Si-for-C substitution in the near-interface region of SiO₂ on polar-oriented 4H-SiC, SiO₂ on C-face 4H-SiC(0001̄), interface 2, 0.4 Å deep in the 4H-SiC, site with 4 Si neighbours by r2SCAN (remark: one site in one model; the same calculation in HSE06 missed its lab check) => transition level above valence band of 4H-SiC (+1/0) 0.15 eV
Si dangling bond (backed by three C) with N in place of the Si near the interface of Al2O3 on 4H-SiC(0001), 0.9 Å into the 4H-SiC from its (0001) silicon-face interface with Al₂O₃ (interface 1) by r2SCAN (remark: one site in one model; a metastable level in HSE06; the same calculation in HSE06 missed its lab check) => transition level above valence band of 4H-SiC (0/-1) 2.50 eV